scalar-relativistic PBE0 run on isolated neutral Be–Se atom pair, collision: head-on, energy: CM frame, electronic state: lowest found (remark: not checked against measurements) finished: r_min(E = 1000 eV) = 0.3188 Å, r_min(E = 3000 eV) = 0.1903 Å
scalar-relativistic PBE0 run on isolated neutral Ti–As atom pair, collision: head-on, energy: CM frame, electronic state: lowest found (remark: not checked against measurements) finished: r_min(E = 1000 eV) = 0.535 Å, r_min(E = 3000 eV) = 0.3733 Å
scalar-relativistic PBE0 run on isolated neutral Zr–Re atom pair, collision: head-on, energy: CM frame, electronic state: lowest found (remark: not checked against measurements) finished: r_min(E = 300 eV) = 0.938 Å, r_min(E = 1000 eV) = 0.706 Å, r_min(E = 3000 eV) = 0.520 Å
scalar-relativistic CCSD(T) run on isolated neutral O–Sn atom pair, collision: head-on, energy: CM frame, electronic state: lowest found (remark: not checked against measurements) finished: r_min(E = 1000 eV) = 0.4675 Å, r_min(E = 3000 eV) = 0.3015 Å
scalar-relativistic LDA run on isolated neutral O–Pb atom pair, collision: head-on, energy: CM frame, electronic state: lowest found (remark: not checked against measurements; lacks spin-orbit coupling, which matters here) finished: r_min(E = 1 eV) = 1.450 Å, r_min(E = 3 eV) = 1.414 Å, r_min(E = 10 eV) = 1.321 Å, r_min(E = 30 eV) = 1.172 Å, r_min(E = 100 eV) = 0.943 Å
scalar-relativistic PBE0 run on isolated neutral Al–Sr atom pair, collision: head-on, energy: CM frame, electronic state: lowest found (remark: not checked against measurements) finished: r_min(E = 1000 eV) = 0.505 Å, r_min(E = 3000 eV) = 0.3293 Å
scalar-relativistic Hartree-Fock run on isolated neutral P–Pb atom pair, collision: head-on, energy: CM frame, electronic state: lowest found (remark: not checked against measurements) finished: r_min(E = 300 eV) = 0.849 Å, r_min(E = 1000 eV) = 0.605 Å, r_min(E = 3000 eV) = 0.4205 Å
scalar-relativistic r²SCAN run on isolated neutral Sb–Xe atom pair, collision: head-on, energy: CM frame, electronic state: lowest found (remark: not checked against measurements) finished: r_min(E = 1000 eV) = 0.746 Å, r_min(E = 3000 eV) = 0.535 Å
scalar-relativistic PBE0 run on isolated neutral H–Al atom pair, collision: head-on, energy: CM frame, electronic state: lowest found (remark: not checked against measurements) finished: r_min(E = 1 eV) = 1.085 Å, r_min(E = 3 eV) = 1.005 Å, r_min(E = 10 eV) = 0.840 Å, r_min(E = 30 eV) = 0.622 Å, r_min(E = 100 eV) = 0.364 Å, r_min(E = 300 eV) = 0.212 Å
scalar-relativistic PBE0 run on isolated neutral Mn–Cd atom pair, collision: head-on, energy: CM frame, electronic state: lowest found (remark: not checked against measurements) finished: r_min(E = 1000 eV) = 0.607 Å, r_min(E = 3000 eV) = 0.4286 Å
scalar-relativistic Hartree-Fock run on isolated neutral He–Nb atom pair, collision: head-on, energy: CM frame, electronic state: lowest found (remark: not checked against measurements) finished: r_min(E = 1 eV) = 1.686 Å, r_min(E = 3 eV) = 1.443 Å, r_min(E = 10 eV) = 1.176 Å, r_min(E = 30 eV) = 0.916 Å, r_min(E = 100 eV) = 0.643 Å, r_min(E = 300 eV) = 0.4433 Å
scalar-relativistic r²SCAN run on isolated neutral Cr–Nb atom pair, collision: head-on, energy: CM frame, electronic state: lowest found (remark: not checked against measurements) finished: r_min(E = 1000 eV) = 0.585 Å, r_min(E = 3000 eV) = 0.4047 Å